{"formula": "gas-phase reaction SiBrI3 → SiBrI2 + I", "xc": "a collision-limit estimate on r²SCAN-D4//PBE0-D3(BJ) with Lindemann falloff", "remark": "not checked against measurements", "log10 of an upper bound on the rate constant in s⁻¹ (300 °C, in 100 Pa of N2)": -8.0}
{"formula": "amorphous InGaZnO₄ quenched at 270 K/ps", "case": "Zn atom (bonded to 4 O; 3.94 Å from the defect) at an O vacancy (charge 0; the missing O was bonded to 1 In, 2 Ga and 1 Zn; nearest metals In at 1.2 Å, Ga at 1.7 Å, Ga at 2.3 Å, Zn at 2.6 Å and In at 3.6 Å)", "xc": "LAK on r²SCAN geometries", "remark": "such values missed their lab check; a learned potential made the glass", "quadrupole coupling C_Q of ⁶⁷Zn [MHz]": -21.4}
{"formula": "gas-phase dissociative ionization e⁻ + ScCl3(NHMe2) → ScCl3⁺ + HNMe2 + 2 e⁻", "xc": "ωB97M-V//ωB97X-D3(BJ)", "remark": "not checked against measurements", "thermochemical threshold energy at 0 K [eV]": 12.73}
{"formula": "diamond cubic Si", "case": "sulfur substitutional, +1 charge state, S = 1/2, near-C3v symmetry", "xc": "r²SCAN on HSE06 geometries", "net spin on all the S atoms [electrons]": 0.04, "net spin on all the Si atoms [electrons]": 0.96}